DFT results

Formula  Case  Theory  Remark  Result
amorphous 1:4:1 indium-gallium-zinc oxide  O atom (bonded to 3 Ga at 1.81 to 1.91 Å), quenched sample no. 8, free of defects  r2SCAN with semicore states  such values missed their lab check; a learned potential made the glass  NQCC C_Q for ¹⁷O 5.19 MHz
amorphous In-Ga oxide (In:Ga = 1:5)  O atom (bonded to 1 In and 2 Ga at 1.88 to 2.08 Å), defect-free, quenched sample 8  r2SCAN with semicore states  such values missed their lab check; a learned potential made the glass  NQCC C_Q for ¹⁷O 6.17 MHz
a-In-Ga-O (cation ratio In:Ga = 1:2)  O atom (bonded to 1 In and 2 Ga at 1.81 to 2.14 Å), quenched sample no. 6, free of defects  r2SCAN with semicore states  such values missed their lab check; a learned potential made the glass  NQCC C_Q for ¹⁷O 5.17 MHz
amorphous InGaZnO4 of low density (4.75 g/cm³)  O atom (bonded to 2 In, 1 Ga and 1 Zn; 3.37 Å from the defect) at an O vacancy with one H 4.3 Å away (charge +1; as H on metal; the missing O was bonded to 2 In and 1 Ga; the metals nearest to the vacant site are Ga at 1.9 Å, In at 2.4 Å, In at 2.9 Å, Zn at 3.3 Å and Zn at 4.0 Å)  r2SCAN  such values missed their lab check; a learned potential made the glass; the sign means little, as η is near 1  NQCC C_Q for ¹⁷O 0.79 MHz; electric field gradient asymmetry parameter 0.90
a-In-Zn-O (cation ratio In:Zn = 1:5)  O atom (bonded to 2 In and 2 Zn; 3.30 Å from the defect) at an O vacancy holding two H (charge 0; as two H on metals; the missing O was bonded to 4 Zn; nearest metals Zn at 1.9 Å, Zn at 1.9 Å, Zn at 2.3 Å, Zn at 2.4 Å and Zn at 3.1 Å)  HSE06 on r2SCAN geometries  such values missed their lab check; a learned potential made the glass  NQCC C_Q for ¹⁷O -2.47 MHz
amorphous 1:2:1 indium-gallium-zinc oxide  O atom (bonded to 2 Ga and 1 Zn; 3.34 Å from the defect) at an O vacancy (charge 0; the missing O was bonded to 1 In, 1 Ga and 1 Zn; nearest metals Ga at 1.6 Å, Zn at 1.8 Å, In at 2.5 Å, Zn at 3.2 Å and Ga at 3.3 Å)  LAK on r2SCAN geometries  such values missed their lab check; a learned potential made the glass  NQCC C_Q for ¹⁷O 4.26 MHz
a-Ga-Zn-O (cation ratio Ga:Zn = 2:1)  O atom (bonded to 2 Ga and 1 Zn; 3.60 Å from the defect) at an O vacancy holding one H (charge +1; as H on metal; the missing O was bonded to 3 Ga; nearest metals Ga at 1.8 Å, Ga at 1.9 Å, Ga at 2.8 Å, Ga at 3.5 Å and Ga at 3.7 Å)  LAK on r2SCAN geometries  such values missed their lab check; a learned potential made the glass; includes a lasting rearrangement of the glass  NQCC C_Q for ¹⁷O 4.43 MHz
a-In-Ga-O (cation ratio In:Ga = 1:1)  O atom (bonded to 2 In and 1 Ga; to 3 In and 1 Ga without the defect; 3.31 Å from the defect) at interstitial H (charge +1; as a hydroxyl; nearest metals Ga at 2.5 Å, In at 2.6 Å, In at 2.9 Å, Ga at 3.1 Å and Ga at 3.2 Å)  HSE06 on r2SCAN geometries  such values missed their lab check; a learned potential made the glass; the sign means little, as η is near 1  NQCC C_Q for ¹⁷O -4.25 MHz
amorphous In-Ga-Zn oxide (In:Ga:Zn = 1:3:6)  O atom (of a hydroxyl; neighbours Zn at 1.95 Å (which has 4 O), Zn at 2.02 Å (4 O), Zn at 2.30 Å (5 O); H at 0.974 Å; 0.97 Å from the defect) at interstitial H (charge -1; as a hydroxyl; nearest metals Zn at 2.6 Å, Zn at 2.6 Å, Zn at 2.6 Å, Ga at 2.7 Å and Zn at 2.7 Å)  LAK on r2SCAN geometries  such values missed their lab check; a learned potential made the glass; metals trap two of the electrons, and in HSE06 such forms are almost never as stable as charge +1; includes a lasting rearrangement of the glass  NQCC C_Q for ¹⁷O -5.35 MHz; electric field gradient asymmetry parameter 0.60
a-Ga-Zn-O (cation ratio Ga:Zn = 1:2)  O atom (bonded to 1 Ga and 3 Zn; 3.55 Å from the defect) at interstitial H (charge +1; as a hydroxyl; nearest metals Ga at 2.4 Å, Zn at 2.5 Å, Zn at 2.6 Å, Zn at 2.8 Å and Ga at 2.9 Å)  LAK on r2SCAN geometries  such values missed their lab check; a learned potential made the glass; includes a lasting rearrangement of the glass  NQCC C_Q for ¹⁷O 2.53 MHz
amorphous 3:2:1 indium-gallium-zinc oxide  O atom (bonded to 3 In; 2.13 Å from the defect) at interstitial H (charge +1; as a hydroxyl; nearest metals In at 2.5 Å, In at 2.5 Å, In at 2.6 Å, In at 3.1 Å and Ga at 3.3 Å)  LAK on r2SCAN geometries  such values missed their lab check; a learned potential made the glass  NQCC C_Q for ¹⁷O -4.74 MHz
amorphous 2:3:1 indium-gallium-zinc oxide  O atom (bonded to 2 Ga and 1 Zn; 3.96 Å from the defect) at an O vacancy holding one H (charge +1; as H on metal; the missing O was bonded to 1 In and 2 Ga; nearest metals Ga at 1.6 Å, In at 2.5 Å, Ga at 2.8 Å, Ga at 2.8 Å and In at 3.2 Å)  r2SCAN  such values missed their lab check; a learned potential made the glass; includes a lasting rearrangement of the glass  NQCC C_Q for ¹⁷O 6.06 MHz; electric field gradient asymmetry parameter 0.87
amorphous In-Ga-Zn oxide (In:Ga:Zn = 1:1:2)  O atom (bonded to 1 In, 1 Ga and 1 Zn at 1.82 to 2.02 Å), defect-free, quenched sample 7  LAK on r2SCAN geometries  such values missed their lab check; a learned potential made the glass  NQCC C_Q for ¹⁷O 5.02 MHz
a-Ga-Zn-O (cation ratio Ga:Zn = 1:5)  O atom (bonded to 1 Ga and 3 Zn at 1.86 to 2.09 Å), quenched sample no. 6, free of defects  LAK on r2SCAN geometries  such values missed their lab check; a learned potential made the glass; the sign means little, as η is near 1  NQCC C_Q for ¹⁷O -1.85 MHz
non-crystalline Ga₂O₃  O atom (bonded to 3 Ga; 2.95 Å from the defect) at an O vacancy holding two H (charge +2; as one H on metal and a hydroxyl; the missing O was bonded to 3 Ga; nearest metals Ga at 1.8 Å, Ga at 1.8 Å, Ga at 2.3 Å, Ga at 2.9 Å and Ga at 3.3 Å)  r2SCAN  such values missed their lab check; a learned potential made the glass  NQCC C_Q for ¹⁷O -4.15 MHz; electric field gradient asymmetry parameter 0.78
amorphous In-Zn oxide (In:Zn = 1:1)  O atom (bonded to 1 In and 3 Zn; 3.20 Å from the defect) at an O vacancy holding two H (charge +2; as one H on metal and a hydroxyl; the missing O was bonded to 3 In and 1 Zn; nearest metals Zn at 1.8 Å, In at 2.2 Å, In at 2.3 Å, In at 2.8 Å and In at 3.0 Å)  LAK on r2SCAN geometries  such values missed their lab check; a learned potential made the glass  NQCC C_Q for ¹⁷O -1.36 MHz